Cs2CaF4 (I4/mmm)
functional: r²SCAN
density: 4.23 g/cm³
energy above competing phases: -2 meV/atom
cohesive energy: 4.49 eV/atom

Hg2Ti5N4 (P-3m1)
functional: r²SCAN
density: 8.63 g/cm³
energy above competing phases: 41 meV/atom
cohesive energy: 5.41 eV/atom
states at Fermi level: 0.56 per eV per atom

TiNb7B8S8 (R3m)
functional: r²SCAN
density: 4.98 g/cm³
cohesive energy: 6.18 eV/atom
states at Fermi level: 0.19 per eV per atom

Fe5AlSi4 (Immm)
functional: r²SCAN
density: 6.74 g/cm³
energy above competing phases: 0 meV/atom
cohesive energy: 4.86 eV/atom
states at Fermi level: 0.18 per eV per atom

LaRuSi (P4/nmm)
functional: r²SCAN
density: 6.87 g/cm³
energy above competing phases: -32 meV/atom
cohesive energy: 5.81 eV/atom
states at Fermi level: 0.72 per eV per atom

Ba2MnO3 (C2/c)
functional: r2SCAN+U
density: 5.86 g/cm³
energy above competing phases: -20 meV/atom

Co3B (tricobalt boride) (Pnma)
functional: r²SCAN
density: 8.43 g/cm³
energy above competing phases: 36 meV/atom
cohesive energy: 5.20 eV/atom
states at Fermi level: 0.78 per eV per atom
experimental value: density = 8.13 g/cm³ (orthorhombic, theoretical density)

ThAlSi2 (P-3m1)
functional: r²SCAN
density: 6.27 g/cm³
energy above competing phases: -4 meV/atom
cohesive energy: 5.19 eV/atom
states at Fermi level: 0.42 per eV per atom

IrSnSb (P2/m)
functional: r²SCAN
density: 10.46 g/cm³
cohesive energy: 4.55 eV/atom
states at Fermi level: 0.53 per eV per atom

BaBe2Ge2 (I4/mmm)
functional: GGA-PBE
density: 5.32 g/cm³
energy above competing phases: 148 meV/atom
cohesive energy: 3.54 eV/atom
states at Fermi level: 0.19 per eV per atom

Ag2ICl (R-3m)
functional: r2SCAN+rVV10
density: 6.47 g/cm³
energy above competing phases: 24 meV/atom
cohesive energy: 2.72 eV/atom

Pb3ZnSnGe4O14 (P1)
functional: r²SCAN
density: 6.74 g/cm³
energy above competing phases: 18 meV/atom
cohesive energy: 4.66 eV/atom

antifluorite dimagnesium carbide
functional: r2SCAN+rVV10
density: 2.54 g/cm³
energy above competing phases: 153 meV/atom
cohesive energy: 3.63 eV/atom
experimental value: density = 2.503 g/cm³ (cubic)

TiNi6Si (P4/mmm)
functional: r²SCAN
density: 8.16 g/cm³
cohesive energy: 5.10 eV/atom
states at Fermi level: 0.31 per eV per atom

Zr2Ga3Te (Cmcm)
functional: r2SCAN+rVV10
density: 7.22 g/cm³
cohesive energy: 4.57 eV/atom
states at Fermi level: 0.55 per eV per atom

Ca3AsN (Pnma)
functional: r2SCAN+rVV10
density: 3.29 g/cm³
energy above competing phases: -139 meV/atom
cohesive energy: 4.23 eV/atom

Ca2H2S3 (P-3m1)
functional: r²SCAN
density: 2.04 g/cm³

NaLiSr2H6 (P21/c)
functional: r²SCAN
density: 2.61 g/cm³
energy above competing phases: 54 meV/atom
cohesive energy: 2.53 eV/atom

ZnInIO6 (P42nm)
functional: r2SCAN+rVV10
density: 6.42 g/cm³
cohesive energy: 3.65 eV/atom

ThTeO4 (Pca21)
functional: r2SCAN+D4
density: 8.05 g/cm³

RhCu6Au (Cmcm)
functional: r²SCAN
density: 11.25 g/cm³
energy above competing phases: 10 meV/atom
cohesive energy: 4.04 eV/atom
states at Fermi level: 0.32 per eV per atom

Cs2Cu2ZrTe4 (C222)
functional: r²SCAN
density: 5.37 g/cm³
energy above competing phases: -13 meV/atom
cohesive energy: 3.58 eV/atom

CaCu2Si2 (I4/mmm)
functional: r²SCAN
density: 4.62 g/cm³
energy above competing phases: -35 meV/atom
cohesive energy: 4.27 eV/atom
states at Fermi level: 0.29 per eV per atom

BaCu2S2 (I4/mmm)
functional: r²SCAN
density: 5.72 g/cm³
energy above competing phases: 12 meV/atom
cohesive energy: 4.25 eV/atom

CsVO2(OH)2 (Fdd2)
functional: r²SCAN
density: 3.16 g/cm³
energy above competing phases: 22 meV/atom
cohesive energy: 4.64 eV/atom

Al4Hf3S12 (C2/m)
functional: r2SCAN+rVV10
density: 3.99 g/cm³
energy above competing phases: 41 meV/atom
cohesive energy: 5.26 eV/atom

ThCr2Si2-type NdIr2Si2
functional: r²SCAN
density: 11.39 g/cm³
energy above competing phases: -104 meV/atom
states at Fermi level: 0.40 per eV per atom

CuNbMoS4 (Pm)
functional: r²SCAN
density: 5.14 g/cm³
energy above competing phases: 15 meV/atom
cohesive energy: 4.95 eV/atom

rhombohedral lanthanum tungsten nitride
functional: r²SCAN
density: 9.35 g/cm³
energy above competing phases: -93 meV/atom
cohesive energy: 6.47 eV/atom

NbSe2Cl2 (C2/m)
functional: r²SCAN
density: 4.28 g/cm³
energy above competing phases: 2 meV/atom
cohesive energy: 3.94 eV/atom

zinc aluminate spinel
functional: GGA-PBEsol
density: 4.60 g/cm³
experimental value: density = 4.62 g/cm³ (gahnite)

ScSbO4 (I41md)
functional: r²SCAN
density: 5.39 g/cm³
energy above competing phases: 23 meV/atom
cohesive energy: 5.52 eV/atom